{"formula": "wurtzite ZnO", "sg": "P63mc", "case": "Cu on Zn's site next to N on O's site, charge -1, spin 1/2, about C3v symmetry, nucleus: Zn with 4 O at 1.95 to 1.98 Å, 3.25 Å from the atom with the most spin, mean of 3 alike", "xc": "DD-PBE0 on HSE06 geometries", "remark": "the isotropic part lacks core polarization", "isotropic ⁶⁷Zn hyperfine coupling a [MHz]": 1.95, "axial ⁶⁷Zn hyperfine coupling b (A∥ = a + 2b) [MHz]": 0.32}